Simulation summary

Pb5CdS3Se3 [Pmm2], neutral Pb vacancy (site 4 of 5), 24-atom cell, from the pure elements by vdW-DF3-opt2 -> energy of formation 2.41 eV
monoclinic Ag₃In₂GaSe₆ [C2], neutral missing Se atom (v_{Se}) (site 4 of 6), pure-element reservoirs, 24-atom supercell by HSE06 -> energy of formation 2.56 eV